Computed values

SrPdBi in #62 | GGA-PBE | magnetic moment per atom 0.0 μ_B/atom
BaGa(BO3)F2 in P63/m | r²SCAN | magnetic moment per atom 0.0 μ_B/atom
LaTh4Sb12 in #204 | r²SCAN | magnetic moment per atom 0.0 μ_B/atom
YAu2Ga2 in #139 | r²SCAN | magnetic moment per atom 0.0 μ_B/atom
LaRh3B in Pm-3m | r²SCAN | magnetic moment per atom 0.1 μ_B/atom
Cd2MnI6 in #6 | r2SCAN+U | magnetic moment per atom 0.0 μ_B/atom
Cs2FeO3 in #15 | r2SCAN+U | magnetic moment per atom 0.0 μ_B/atom
CsLiCd3Te4 in #160 | r2SCAN+rVV10 | magnetic moment per atom 0.0 μ_B/atom
Cs2LiInH6 in #166 | r²SCAN | magnetic moment per atom 0.0 μ_B/atom
CaBe4CN2 in #166 | r²SCAN | magnetic moment per atom 0.0 μ_B/atom
Cu2NiO4 in Pmma | r²SCAN (remark: the magnetic order is undecided) | magnetic moment per atom 0.3 μ_B/atom
Mo4Ir15P in R-3m | r²SCAN | magnetic moment per atom 0.0 μ_B/atom
sodium aurate in #15 | r²SCAN | magnetic moment per atom 0.0 μ_B/atom
Bi5As3Te3 in #160 | r2SCAN+rVV10 | magnetic moment per atom 0.0 μ_B/atom
V3Co2Ni3Pt4 in I-4m2 | r²SCAN | magnetic moment per atom 0.3 μ_B/atom
Ce2Mn9Fe8 in #166 | r²SCAN | magnetic moment per atom 0.2 μ_B/atom
CsK2Cu3Sb2 in #166 | r²SCAN | magnetic moment per atom 0.0 μ_B/atom
VWO2Cl4 in #15 | r2SCAN+U (remark: the magnetic order is undecided) | magnetic moment per atom 0.0 μ_B/atom
NaGaGe2O6 clinopyroxene | r²SCAN | magnetic moment per atom 0.0 μ_B/atom
orthorhombic platinum monogermanide | GGA-PBE | magnetic moment per atom 0.0 μ_B/atom
Ti6Sb2N in #164 | r²SCAN (remark: the magnetic order is undecided) | magnetic moment per atom 0.0 μ_B/atom
Sr3Mn2O8 in #166 | r2SCAN+U | magnetic moment per atom 0.0 μ_B/atom
As4O6 in I-43m | HSE06+D3 | magnetic moment per atom 0.0 μ_B/atom
TlMn4AsS3 in Amm2 | r²SCAN | magnetic moment per atom 0.0 μ_B/atom